Calculated properties

YAu on 4H-SiC(0001) by DFT-r2SCAN => interfacial energy 1.28 J/m2
TiAl₂ in contact with H-terminated diamond(110) by DFT-r2SCAN => interfacial energy 0.89 J/m2
TiCu₂Al in contact with zinc oxide (000-1) by DFT-r2SCAN => interfacial energy -1.95 J/m2
palladium diantimonide in contact with cadmium telluride (110) by DFT-r2SCAN => interfacial energy 0.68 J/m2
zirconium disilicide in contact with silicon(100), with Pd segregation by DFT-r2SCAN => interfacial energy 0.69 J/m2
nickel disilicide in contact with cadmium selenide (0001) by DFT-r2SCAN => interfacial energy 0.97 J/m2
Sc₃Si₅ in contact with InAlAs₂(110) by DFT-r2SCAN => interfacial energy -0.38 J/m2
HfNi2Si2 on β-Ga2O3(100) by DFT-r2SCAN => interfacial energy -0.66 J/m2
lutetium monosilicide in contact with 4H-SiC(0001) by DFT-r2SCAN => interfacial energy 2.04 J/m2
NiSi on AlGaN2(000-1) by DFT-r2SCAN => interfacial energy 1.35 J/m2
PdTe2 on AlN(000-1) by DFT-r2SCAN => interfacial energy 1.81 J/m2
PdCu₃ in contact with AlGaN₂(10-10) by DFT-r2SCAN => interfacial energy 1.98 J/m2
TiCu2Al on c-BN(110) by DFT-r2SCAN => interfacial energy 3.25 J/m2
copper in contact with germanium(111) by DFT-r2SCAN => interfacial energy 0.88 J/m2
Pd₃P in contact with O-terminated diamond(110) by DFT-r2SCAN => interfacial energy 1.64 J/m2
NiAl on GaP(001) by DFT-r2SCAN => interfacial energy 1.29 J/m2
Hf₃Rh₅ in contact with AlGaN₂(0001) by DFT-r2SCAN => interfacial energy 1.53 J/m2
thallium in contact with aluminum phosphide (001) by DFT-r2SCAN => interfacial energy 1.09 J/m2
NiBi₂ in contact with AlGaSb₂(110) by DFT-r2SCAN => interfacial energy 0.57 J/m2
ruthenium aluminide in contact with β-Ga₂O₃(001) by DFT-r2SCAN => interfacial energy -0.18 J/m2
Y₅Sn₃ in contact with gallium antimonide (100) by DFT-r2SCAN => interfacial energy -0.56 J/m2
trimolybdenum silicide in contact with indium phosphide (100) by DFT-r2SCAN => interfacial energy 0.97 J/m2
VRh3 on ZnO(000-1) by DFT-r2SCAN => interfacial energy 1.44 J/m2
Cr₃Ge in contact with AlGaN₂(0001) by DFT-r2SCAN => interfacial energy 2.25 J/m2